First-principles data

| formula | system | theory | remark | result |
|---|---|---|---|---|
| initially bare β-Si3N4(10-10), after replacing 4.5 N per nm² by 3 F each | 1.32 nm² cell | r2SCAN+rVV10 | a rebuilt layer, which a real surface needn't reach; from a provisional projection | mean ICOHP of the intact back bonds to N before the modification (lifted surface Si bonded to 1 F of the added atoms) -8.91 eV; mean ICOHP of the intact back bonds to N after the modification (lifted surface Si bonded to 1 F of the added atoms) -8.14 eV |
| initially bare TiN(111), ending in Ti, after replacing 6.5 N per nm² by 3 Cl each | 0.93 nm² supercell | r2SCAN+rVV10 | a rebuilt layer, which a real surface needn't reach; from a provisional projection; r2SCAN+rVV10's magnetism here may be an artefact; the slab may be too thin | mean ICOHP of the intact back bonds to N before the modification (surface Ti bonded to 1 Cl of the added atoms) -3.15 eV; mean ICOHP of the intact back bonds to N after the modification (surface Ti bonded to 1 Cl of the added atoms) -3.28 eV |
| AlN(101̄0) slab, initially bare, with Cl surface coverage of 8.6 atoms per square nanometre | 0.93 nm² supercell | r2SCAN+rVV10 | a rebuilt layer, which a real surface needn't reach; from a provisional projection | mean ICOHP of the intact back bonds to N before the modification (surface Al bonded to 1 Cl of the added atoms) -6.07 eV; mean ICOHP of the intact back bonds to N after the modification (surface Al bonded to 1 Cl of the added atoms) -5.48 eV |